{"formula": "Al4Ga3InSr2Ba2", "sg": "I4mm, No. 107", "xc": "LDA+U+SOC", "mean density of states in a window of roughly ±0.4 eV centred on EF [states/eV per atom]": 0.372}
{"formula": "CuAl2-type Zr2Rh", "xc": "r2SCAN", "mean density of states in a window of roughly ±0.4 eV centred on EF [states/eV per atom]": 1.170}
{"formula": "AgIrLa2", "sg": "P2_1/m, No. 11", "xc": "r2SCAN", "mean density of states in a window of roughly ±0.4 eV centred on EF [states/eV per atom]": 0.701}
{"formula": "Al2GaInLa", "sg": "Cmcm, No. 63", "xc": "r2SCAN", "mean density of states in a window of roughly ±0.4 eV centred on EF [states/eV per atom]": 0.440, "maximum zone-centre vibrational frequency of the computational cell [cm^-1]": 292.3, "ΔH_mix relative to LaGa2Al2 (I4/mmm) and LaIn2Al2 (I4/mmm) [meV/atom]": 3.527}
{"formula": "ZnCu2CdBa", "sg": "F222, No. 22", "xc": "HSE06", "mean density of states in a window of roughly ±0.4 eV centred on EF [states/eV per atom]": 0.441}
{"formula": "Ni2NbW6Ta3", "sg": "Immm, No. 71", "case": "keeping the Ta3W6NbMo2 lattice", "xc": "rVV10", "mean density of states in a window of roughly ±0.4 eV centred on EF [states/eV per atom]": 0.881}
{"formula": "SrPtGeSi2", "sg": "Fmm2", "xc": "TPSS", "mean density of states in a window of roughly ±0.4 eV centred on EF [states/eV per atom]": 0.307}
{"formula": "Ti3WN2", "sg": "Imma", "xc": "PBEsol", "mean density of states in a window of roughly ±0.4 eV centred on EF [states/eV per atom]": 0.620}
{"formula": "In2AsP", "sg": "P4/mmm, No. 123", "xc": "HSE06", "mean density of states in a window of roughly ±0.4 eV centred on EF [states/eV per atom]": 0.377, "maximum zone-centre vibrational frequency of the computational cell [cm^-1]": 234.8, "ΔH_mix relative to InP (Fm-3m) and InAs (Fm-3m) [meV/atom]": 13.56}
{"formula": "SnInCu10", "sg": "C2/m, No. 12", "case": "(010) biaxial strain, ε = -2.4%", "xc": "r2SCAN", "remark": "doubtful", "mean density of states in a window of roughly ±0.4 eV centred on EF [states/eV per atom]": 0.262}
{"formula": "Mo3Nb2HfN6", "sg": "P312, No. 149", "xc": "r2SCAN", "mean density of states in a window of roughly ±0.4 eV centred on EF [states/eV per atom]": 0.365}
{"formula": "Pt3NbSe2Te6", "sg": "P3m1", "xc": "r2SCAN+rVV10", "mean density of states in a window of roughly ±0.4 eV centred on EF [states/eV per atom]": 0.541}
{"formula": "A15 Fe", "sg": "Pm-3n, No. 223", "xc": "PBEsol", "mean density of states in a window of roughly ±0.4 eV centred on EF [states/eV per atom]": 1.341, "spin polarisation in the vicinity of the Fermi level [%]": 41.85, "maximum zone-centre vibrational frequency of the computational cell [cm^-1]": 370.7, "maximum local spin moment [Bohr magnetons]": 2.131, "experimental value": "Fe (γ, Fm-3m): ordered moment 0.7 μB (for Fe, neutron diffraction)"}
{"formula": "Ni3Cu3Pt2", "sg": "Fmmm, No. 69", "xc": "rev-vdW-DF2", "mean density of states in a window of roughly ±0.4 eV centred on EF [states/eV per atom]": 1.375, "spin polarisation in the vicinity of the Fermi level [%]": -16.03, "maximum local spin moment [Bohr magnetons]": 0.359}
{"formula": "Ge5Sb3", "sg": "Pm-3m, No. 221", "xc": "vdW-DF", "mean density of states in a window of roughly ±0.4 eV centred on EF [states/eV per atom]": 0.597}
{"formula": "Sn3Ni2Cu4Sb3", "sg": "R32, No. 155", "case": "(11-20) biaxial strain, ε = +1%", "xc": "r2SCAN+SOC", "mean density of states in a window of roughly ±0.4 eV centred on EF [states/eV per atom]": 0.391}
{"formula": "ZrNb2N3", "sg": "P-6m2", "xc": "PBEsol", "mean density of states in a window of roughly ±0.4 eV centred on EF [states/eV per atom]": 0.303}
{"formula": "TiTaNbAl9", "sg": "Fmm2", "xc": "r2SCAN+SOC", "mean density of states in a window of roughly ±0.4 eV centred on EF [states/eV per atom]": 0.258}
{"formula": "Al2Cu2MoV", "sg": "P4mm, No. 99", "xc": "LDA", "mean density of states in a window of roughly ±0.4 eV centred on EF [states/eV per atom]": 0.518}
{"formula": "SnAu3CuSc", "sg": "R3m, No. 160", "xc": "GAM", "mean density of states in a window of roughly ±0.4 eV centred on EF [states/eV per atom]": 0.664}
{"formula": "RuCd2", "sg": "I4/mcm", "case": "on the lattice of RuSn2", "xc": "r2SCAN", "mean density of states in a window of roughly ±0.4 eV centred on EF [states/eV per atom]": 0.681, "maximum zone-centre vibrational frequency of the computational cell [cm^-1]": 252.4, "Drude plasma energy ħω_p averaged over directions [eV]": 4.680, "Drude ħω_p (ab-plane component) [eV]": 4.749, "ħω_p,c [eV]": 4.538, "direction-averaged ρλ [10⁻¹⁶ Ω m²]": 11.17}
{"formula": "NbCa5O6", "sg": "C2/m, No. 12", "case": "uniaxially strained by +1.2% along [100]", "xc": "WC", "mean density of states in a window of roughly ±0.4 eV centred on EF [states/eV per atom]": 0.476}
{"formula": "Ag2P", "sg": "Fm-3m, No. 225", "xc": "r2SCAN-L", "mean density of states in a window of roughly ±0.4 eV centred on EF [states/eV per atom]": 0.463}
{"formula": "CrVSe4", "sg": "P2/m, No. 10", "xc": "r2SCAN", "mean density of states in a window of roughly ±0.4 eV centred on EF [states/eV per atom]": 0.510, "spin polarisation in the vicinity of the Fermi level [%]": 68.45, "maximum local spin moment [Bohr magnetons]": 2.795}